Compound	System	Functional	Remark	Result
intermediate of the gas-phase ligand exchange CoCp2 + AlH3 → CoHCp + AlH2Cp	doublet, with both the old and the new bonds	ωB97X-D3(BJ)	-	Co-C distance (bond that the reaction breaks) 2.14 Å; Co-C Mayer bond order (bond that the reaction breaks) 0.93; Al-H distance (bond that the reaction breaks) 1.73 Å; Al-H Mayer bond order (bond that the reaction breaks) 0.47; Co-H distance (bond that the reaction forms) 1.54 Å; Co-H Mayer bond order (bond that the reaction forms) 0.54
short-circuited ZrN(111)/Pca2_1-ZrO$_{2}$(001)/ZrN(111) heterostructure with each electrode terminated by its Zr plane	film thickness 8 cation planes, misfit strain taken up by rock-salt ZrN, sharp interfaces, no domain walls, P measured from cubic fluorite	r²SCAN+rVV10	not checked against measurements; the electrode is strained by up to 6.2%; a band edge is near the Fermi level in r2SCAN+rVV10, so carriers may spill into the film	out-of-plane zero-field polarization of the structure in the film's middle (counted from cubic fluorite) 47.8 μC/cm²; electric displacement field in the film's middle 46.7 μC/cm²
CH$_{3}$NH$_{2}$* dissociation into CH$_{3}$* and NH$_{2}$* on the Al-terminated θ-CuAl$_{2}$(001) surface	-	harmonic transition-state theory on rev-vdW-DF2	this method missed its lab check on barriers	log10 of the forward rate constant in s⁻¹ (200 °C) -6.3; log10 of the forward rate constant in s⁻¹ (300 °C) -2.8; log10 of the forward rate constant in s⁻¹ (400 °C) -0.4; log10 of the backward rate constant in s⁻¹ (300 °C, per site at unit coverages) -12.9; log10 of the reaction probability per collision from the gas (300 °C) -10.2
gaseous bis(bis(trimethylsilyl)amido)tin (Sn(hmds)2)	Sn atom (bonded to 2 N), single molecule in vacuum	HSE06 ΔSCF on r²SCAN+rVV10 geometries	its calibration, in a metal, may not carry over	core-level Sn 3d5/2 binding energy (from the vacuum level, calibrated to one measured line) 491.94 eV